Within MEAM (force field), cubic Mn₃Ni₅ [Im3̄m] is found to have a lowest optical phonon at the zone centre (negative if imaginary) of -87.05 cm⁻¹. trigonal HfTe₂ [P3̄m1] was studied in r2SCAN+rVV10, where its lowest optical phonon at the zone centre (negative if imaginary) equals 93.49 cm⁻¹. Within revPBE, trigonal AlMoN₂ [P3̄m1] is found to have a lowest optical phonon at the zone centre (negative if imaginary) of 217.2 cm⁻¹. ThNi2Ge2 [I4/mmm] (+0.75% biaxial strain in the (001) plane) was studied in DFT-PBEsol, where its lowest optical phonon at the zone centre (negative if imaginary) equals 23.83 cm⁻¹. tetragonal Rb₂CaH₄ [I4/mmm] was studied in WC, where its lowest optical phonon at the zone centre (negative if imaginary) equals 60.43 cm⁻¹. trigonal YIn₂N₃ [P3̄m1] was studied in DFT-PBE, where its lowest optical phonon at the zone centre (negative if imaginary) equals 93.20 cm⁻¹. rhombohedral MgZnO₂ [R3̄m] was studied in DFT-PBEsol, where its lowest optical phonon at the zone centre (negative if imaginary) equals 165.1 cm⁻¹ and its mean electronic relative permittivity equals 4.030. An atomically thin sheet of MoTe₂ (uniaxial strain of +1.2% parallel to the shortest primitive vector) was studied in MACE-MPA-0 (machine-learned potential), where its lowest optical phonon at the zone centre (negative if imaginary) equals 109.6 cm⁻¹. Within DFT-PBEsol, rhombohedral ScInN₂ [R3̄m] ((0001) biaxial strain, ε = +0.8%) is found to have a lowest optical phonon at the zone centre (negative if imaginary) of 130.4 cm⁻¹, a mean electronic relative permittivity of 9.207, a long-wavelength refractive index (mean over directions) of 3.034 and a birefringence (extraordinary less ordinary index) of -0.103. beta1-PdZn (+0.8% [001] uniaxial strain) was studied in DFT-PBEsol, where its lowest optical phonon at the zone centre (negative if imaginary) equals 176.6 cm⁻¹. trigonal V₂GeSn [P3m1] was studied in DFT-PBE, where its lowest optical phonon at the zone centre (negative if imaginary) equals 142.6 cm⁻¹. tetragonal ScAlN₂ [P4/mmm] ((110) biaxial strain, ε = +0.8%) was studied in DFT (LDA), where its lowest optical phonon at the zone centre (negative if imaginary) equals 159.4 cm⁻¹. Within PBE+D3(BJ), C [Fd-3m] (+1% biaxial strain in the (001) plane) is found to have a lowest optical phonon at the zone centre (negative if imaginary) of 1280 cm⁻¹. rhombohedral SrAl₂ZrO₆ [R32] was studied in SevenNet-0+D3(BJ) (machine-learned potential), where its lowest optical phonon at the zone centre (negative if imaginary) equals -224.0 cm⁻¹. WC-type MoP (-1.6% [0001] uniaxial strain) was studied in SevenNet-0 (machine-learned potential), where its lowest optical phonon at the zone centre (negative if imaginary) equals 277.4 cm⁻¹. hexagonal SnSSe [P6₃mc] ((0001) plane strained biaxially by +1.6%, remaining dimensions unchanged) was studied in PBE+D3(BJ), where its lowest optical phonon at the zone centre (negative if imaginary) equals 24.65 cm⁻¹.